Calculated properties

## SiO2 on Si(110) (model 2), Si atom (bonded to 4 O at 1.53 to 1.69 Å; 1.5 Å from the defect's centre; 3.0 Å into the amorphous SiO2 from the interface) at an O dangling bond (backed by one Si) (charge -1; 3.6 Å into the amorphous SiO2 from the interface) in a stack
PBEsol ΔSCF on HSE06 geometries results
remark: atoms' shifts narrowly missed their lab check; one small model of the interface; the frozen core made Si's shifts 12% too large in test molecules
core-level Si 2p binding-energy shift (relative to the same atom without the defect): -2.33 eV
initial-state part of the Si 2p shift (relative to the same atom without the defect): -2.25 eV
final-state (screening) part of the Si 2p shift (relative to the same atom without the defect): -0.08 eV